At the r2SCAN level, the (011) surface plane of Ga3Ta2Zr3C (No. 63) shows a surface energy per unit area of 1.84 J/m².
According to r2SCAN+rVV10, the (112) surface plane of SnPbK2IBrCl4 (No. 2) has a surface energy per unit area of 0.21 J/m².
At the r2SCAN level, the (10-14) surface plane of Ga3Mg3N5 (No. 160) (remark: may be polar) shows a surface energy per unit area of 1.85 J/m².
At the r2SCAN level, the (001) surface plane of ZnCu2GeO4 (No. 122) shows a surface energy per unit area of 1.01 J/m².
According to r2SCAN, the (010) surface plane of TcMo16Zn6LiO56 (No. 1) has a surface energy per unit area of 0.19 J/m².
According to r2SCAN+rVV10, the (10-11) surface of CaPbTe2 (R-3m) has a surface energy per unit area of 0.53 J/m².
According to r2SCAN+rVV10, the (211) surface plane of AlTaOs2 (No. 225) has a surface energy per unit area of 3.88 J/m².
At the r2SCAN level, the (01-12) surface plane of Cu2NiTh (No. 166) (spin-unpolarized) shows a surface energy per unit area of 1.42 J/m².